First-principles data

r2SCAN+rVV10 predicts that RhGeTe4 [Cmc2_1] has a rhodium 4d density of states at the Fermi energy per eV per rhodium atom of 0.25, a germanium 4s density of states at the Fermi energy per eV per germanium atom of 0.020, a germanium 4p density of states at the Fermi energy per eV per germanium atom of 0.057, a tellurium 5s density of states at the Fermi energy per eV per tellurium atom of 0.013 and a tellurium 5p density of states at the Fermi energy per eV per tellurium atom of 0.34.
r2SCAN+U predicts that Ca2NbVO6 [P-1] has an electron effective mass at 13° from [1−10] of 0.55 m₀ and an electron effective mass at 13° from [110] of 0.59 m₀.
r²SCAN predicts that V2CrSi [Ama2] has a K0 of 228 GPa.
HSE06 predicts that Nb2TeS3 [Pm] has a calculated band gap Eg of 0.55 eV.
r²SCAN predicts that YHfSi [P4/nmm] has a reflectance dip wavelength of 720 nm and a reflectivity at the dip of 41 %.
r²SCAN predicts that LaMnSi2 [Cmcm] has a distance between nearest silicon atoms of 2.39 angstrom, a minimum manganese–silicon bond distance d_min of 2.50 angstrom and a minimum lanthanum–silicon bond distance d_min of 3.17 angstrom.
r2SCAN+rVV10 shifted to the HSE06 gap predicts that AlRhCl6 [C2] has a direct absorption edge (α = 1 μm⁻¹) of 3.62 eV, a calculated absorption onset energy minus bandgap of 0.15 eV, a direct absorption edge (α = 10 μm⁻¹) of 3.72 eV, a direct optical absorption coefficient α at λ = 589 nm of 0.00 per μm and an ideal solar cell efficiency for a 0.5 μm thick absorber with direct absorption only of 0.8 %.
r2SCAN+rVV10 gives TaPtTe5 [Cmcm] an electron occupation of the 5d subshell per platinum atom of 8.9, a band center ε_5d − EF of occupied Pt states of -3.95 eV, an electron occupation of the 5d subshell per tantalum atom of 4.0, a band center ε_5d − EF of occupied Ta states of -2.81 eV, an electron occupation of the 5s subshell per tellurium atom of 1.9 and a band center ε_5s − EF of occupied Te states of -11.47 eV.
r²SCAN gives Sc2CoNi3Si4 [P-4m2] a volume scaling exponent of the magnetic moment of 4.53 and a bulk modulus (K) of 157 GPa.
r²SCAN predicts that MgZr4O9 [C2/m] has a K0 of 171 GPa.
r2SCAN + SOC predicts that ZnInGaTe2Se2 [P1] has a spin-orbit splitting energy Δ0 of the valence band of 0.61 eV, a spin splitting of the valence band of 0.00 meV, a VB spin-splitting coefficient α of 0.20 eV Å, a spin splitting of the conduction band of 6 meV and a conduction band spin splitting parameter αc of 0.30 eV Å.
r²SCAN gives Pd3Zn10 [Cm] an average atomic basin volume of palladium from Bader analysis of 17.3 Å3 and an average atomic basin volume of zinc from Bader analysis of 13.2 Å3.
r2SCAN+rVV10 predicts that MgAl2Te4 [I-42m] has a Pugh's ductility index (B/G) of 2.02, a longitudinal wave velocity of 3.58 km s⁻¹, a transverse sound velocity of 1.96 km s⁻¹, an average sound velocity of 2.18 km s⁻¹, a Debye temperature of 205 K and a κph,min of 0.41 W/m·K.
r2SCAN+rVV10 gives Cs2CeYSe4 [P-3m1] a valence-band hole effective mass within the ab plane of 26 m₀.
HSE06 gives LaSb3O9 [Cmcm] a calculated band gap Eg of 3.51 eV.
r²SCAN gives Cu5ScS4 [Immm] an electron occupation of the 3d subshell per copper atom of 9.8, a barycentre of the filled part of the Cu 3d band referenced to the valence band edge Ev of -2.70 eV, an electron occupation of the 3d subshell per scandium atom of 1.8, an electron occupation of the 3p subshell per sulfur atom of 5.0 and a barycentre of the filled part of the S 3p band referenced to the valence band edge Ev of -4.99 eV.